Calculated properties

LDA gives PtMnBr6 [R-3, rhombohedral] a net magnetization of 0.00 μB per atom.
LDA+SOC predicts that MoN2F4 [P-1, triclinic] (-1.6% [100] uniaxial strain) has a net magnetization of 0.28 μB per atom.